Simulation summary

tausonite (SrTiO₃); HSE06 hybrid DFT; theoretical band gap: 3.18 eV [measured: band gap 3.22 eV]
InGa₃N₄ in Pm, #6, -2% [010] uniaxial strain; SCAN; me*: 0.13 mₑ
Sc₂TlBi₃ in P6̄m2, #187; BLYP; electronic density of states near the Fermi level (within about 0.2 eV): 0.710 states/eV per atom
Cr₆Fe₆C in Fd3̄m, #227; DFT (PBE); net spin moment: 0.33 μB/atom